Calculated properties

Compound, Symmetry, Case, Functional, Remark, Formation energy E_f [eV]
B5N4P, Imm2, "neutral B vacancy (next to 2 N and 2 P), 70-atom cell, from the pure elements", HSE, doubtful: it includes the strain energy of another functional's geometry, -0.3
Ga8TeSe5S2, P3m1, "neutral sulfur-on-gallium antisite defect (S_{Ga}) (site 7 of 8), 48 atoms per supercell, pure elements as reference", BEEF-vdW, doubtful: it includes the strain energy of another functional's geometry, 2.5
Cd5Zn5S8Se2, Cm, "neutral zinc vacancy (V_{Zn}) (site 2 of 5), 40 atoms per supercell, pure elements as reference", GGA-PBEsol, doubtful, 4.0
La2Pt4GeSi3, P-4m2, "neutral platinum-on-silicon antisite defect (Pt_{Si}) (5-fold site), 30 atoms per supercell, pure elements as reference", r²SCAN, -, 1.0
Fe2Ni7 intermetallic, P-62m, "neutral iron vacancy (V_{Fe}), 27-atom host supercell, Ni-rich regime", MACE-MPA-0 (machine-learned potential), -, 1.1
Mg3Y3CuZnAl, P-6, "neutral aluminum-on-magnesium antisite defect (Al_{Mg}), 27 atoms per supercell, pure elements as reference", GGA-PBEsol, -, -0.6
BaAlSiF, P4/nmm, "neutral Ba vacancy, 32-atom cell, from the pure elements", r2SCAN+rVV10, doubtful, 5.4
ordered W0.625Mo0.375, R32, "neutral nitrogen interstitial defect (N_{i}), 32-atom host supercell, W-rich regime", HSE, doubtful: it includes the strain energy of another functional's geometry, 0.5
CsPb2Cl5 (cesium lead chloride), Immm, "neutral cesium vacancy (V_{Cs}), 32 atoms per supercell, pure elements as reference", MS2, doubtful: it includes the strain energy of another functional's geometry, 5.1
Zr6CI12, R-3, "neutral hydrogen interstitial defect (H_{i}), 38 atoms per supercell, pure elements as reference", GGA-PBEsol, -, 0.2
CrIr3, Pmmn, "neutral Ir vacancy (site 2 of 2), 32-atom cell, Cr-rich", GGA-PBEsol, -, 2.5
Ni5GaBi intermetallic, P4/mmm, "neutral bismuth-on-nickel antisite defect (Bi_{Ni}) (12-fold site), 28 atoms per supercell, pure elements as reference", SOGGA, -, 3.3